Simulation summary

We ran vdW-DF2 on tetragonal TiH$_2$ (-0.8% isotropic strain within the (001) plane) (remark: without LO-TO splitting) and found that its highest Γ-point phonon frequency is 1308 cm^-1.